When Au6 Ca2 Pd1 (P3̄m1, No. 164) is calculated with r2SCAN, the resistivity times mean free path along worst axis is 21.4 ×10⁻¹⁶ Ω m².

When Cs3 K1 O6 (R3̄c, No. 167) is calculated with r2SCAN, the mean Bader basin volume (Cs) is 33.8 Å³, the mean Bader basin volume (K) is 20.3 Å³ and the mean Bader basin volume (O) is 16.1 Å³.

When Ca2Fe(BO3)2 (P-1) is calculated with r2SCAN+U, the nearest neighbours (B–O) is 1.36 Å, the nearest neighbours (Fe–O) is 2.05 Å and the nearest neighbours (Ca–O) is 2.38 Å.

We ran r2SCAN+U on lanthanum chromate(V) (P2₁/c, No. 14) and found that its mean Bader basin volume (La) is 17.8 Å³, its mean Bader basin volume (Cr) is 7.6 Å³ and its mean Bader basin volume (O) is 14.2 Å³.

When B2 Ru5 Ta3 (P4/mbm, No. 127) is calculated with r2SCAN, the states at Fermi level with spin-orbit coupling is 0.12 per eV per atom and the cohesive energy with spin-orbit coupling is 7.13 eV/atom.

We ran HSE06 on KZn2UCl8 (R-3) and found that its sizes of the largest moments within atomic spheres (U) is 2.73 μB.

When Au1 In2 Mg2 (I4/mmm, No. 139) is calculated with r2SCAN, the plasma frequency is 8.45 eV, the rms Fermi velocity is 13.0 ×10⁵ m/s, the resistivity times mean free path is 9.36 ×10⁻¹⁶ Ω m², the lowest plasma frequency is 7.93 eV, the highest plasma frequency is 8.70 eV and the resistivity times mean free path along best axis is 8.82 ×10⁻¹⁶ Ω m².

When PuC₁₀O₂N₂H₁₀Cl₄ (P1̄, No. 2) is calculated with r2SCAN+rVV10, the electrons per atom (filled shells, Pu 5f) is 4.9, the band centre from the valence band top (filled shells, Pu 5f) is -1.70 eV, the electrons per atom (filled shells, C 2p) is 2.7, the band centre from the valence band top (filled shells, C 2p) is -5.18 eV, the electrons per atom (filled shells, O 2p) is 4.1 and the band centre from the valence band top (filled shells, O 2p) is -3.32 eV.